Simulation summary

Within rev-vdW-DF2//r2SCAN+rVV10, SiH3(NiPr2) adsorbed on Si0.5Ge0.5(100)-(2×1), with one Cl on each dimer atom (coverage 0.82 per nm², intact) (remark: not checked against measurements; one random arrangement of the alloy; at best metastable, as a reacted form is lower in r2SCAN+rVV10) is found to have an adsorption energy, defined as E(adsorbate/surface) − E(surface) − E(free adsorbate) of -0.40 eV. Gallium at the nickel position (Ga$_{\mathrm{Ni}}$) in Al$_{3}$Ni$_{2}$ (space group P-3m1, no. 164) (rich limits from the elemental reference phases or the onset of spontaneous vacancy formation, neglecting secondary compound phases) was studied in DFT-r2SCAN (remark: not checked against measurements), where its Ga impurity formation energy in the Ni-rich limit, referenced to bulk Ga equals 1.52 eV and its Ga impurity formation energy in the Al-rich limit, referenced to bulk Ga equals -0.07 eV. the surface reaction CH$_{2}$CHCHCH$_{2}$* + O* ⟶ CH$_{2}$CHCHCH* + OH* on the Rh(100) slab was studied in r2SCAN+rVV10//rev-vdW-DF2 (remark: not checked against measurements), where its surface reaction energy ΔE, each adsorbate in its own cell equals -0.04 eV. Within DFT-r2SCAN, substitutional S on a Ti site at the C54 TiSi$_{2}$(001)/N-terminated TiN(111) coincidence interface (solute on the Ti sublattice 1.6 Å from the interface plane, one solute atom per 1.38 nm² of interface, 7:19 surface-cell coincidence, in-plane rotation of 4.2°, in-plane strains of -3.1% and -3.6% in TiN, a the shortest and c the longest lattice vector) (remark: not checked against measurements; an idealized interface, with no sites tried inside the TiN; may depend strongly on the coverage; the solute relaxes over 1 Å off that site) is found to have a ΔE$_{seg}$ from a substitutional site in bulk TiSi$_{2}$ (negative = attractive) of -2.22 eV.